Density: theory against experiment

Rb2KAlF6 (Fm-3m)
- experiment: 3.554 g/cm³ (elpasolite, single crystal, 293 K, X-ray density, single-crystal X-ray diffraction)
- calculated, DFT (PBEsol): 3.564 g/cm³
- calculated, hybrid DFT (HSE06): 3.5 g/cm³
- calculated, DFT (r2SCAN): 3.6 g/cm³

As4S5 (P21/m)
- experiment: 3.41 g/cm³ (uzonite, from X-ray cell)
- experiment: 3.385 g/cm³ (uzonite)
- calculated, r²SCAN+D3(BJ): 3.362 g/cm³
- calculated, HSE06+D3: 3.58 g/cm³
- calculated, r²SCAN+D4: 3.32 g/cm³

PuTe (Fm-3m)
- experiment: 10.33 g/cm³ (NaCl type, from X-ray cell)
- calculated, DFT (PBEsol): 10.5 g/cm³
- calculated, r²SCAN+rVV10: 9.91 g/cm³

4H-NbSe2
- experiment: 6.28 g/cm³ (layered hexagonal)
- calculated, PBE+D3(BJ): 6.726 g/cm³
- calculated, r²SCAN+rVV10: 6.2 g/cm³
- calculated, r²SCAN+D3(BJ): 6.351 g/cm³

CuMnO2 (C2/m)
- experiment: 5.34 g/cm³ (crednerite)
- experiment: 5.3 g/cm³ (crednerite)
- experiment: 5380 kg/m³, or 5.38 g/cm³ (crednerite)
- experiment: 5.46 g/cm³ (crednerite, calculated from X-ray cell)
- calculated, DFT (PBEsol): 5.537 g/cm³
- calculated, r²SCANh: 5.46 g/cm³
- calculated, DFT (PBE): 5.28 g/cm³

B2 GdMg (Pm-3m)
- experiment: 5.442 g/cm³ (CsCl type, powder, 302 K, X-ray diffraction)
- calculated, DFT (PBE): 5.34 g/cm³
- calculated, DFT (PBEsol): 5.582 g/cm³

alpha-Cs2MoO4
- experiment: 4.38 g/cm³ (orthorhombic, 298 K)
- experiment: 4.36 g/cm³ (orthorhombic, ceramic, 298 K, theoretical density from X-ray lattice parameters, powder XRD)
- calculated, r²SCAN+rVV10: 4.53 g/cm³
- calculated, DFT (r2SCAN): 4.35 g/cm³
- calculated, hybrid DFT (HSE06): 4.19 g/cm³

pentahydroborite (CaB2O(OH)6·2H2O)
- experiment: 2 g/cm³ (pentahydroborite)
- experiment: 2.03 g/cm³ (pentahydroborite, measured specific gravity)
- calculated, r²SCAN+rVV10: 2.11 g/cm³